First-principles data

| crystal | space group | theory | remark | highest phonon wavenumber at q = 0 (without LO–TO splitting) [1/cm] |
|---|---|---|---|---|
| NaHgF3 | R3c | DFT (PBEsol) | without LO-TO splitting | 400 |
| Mg5ZnGa4 | P4/mmm | DFT (PBEsol) | without LO-TO splitting | 228 |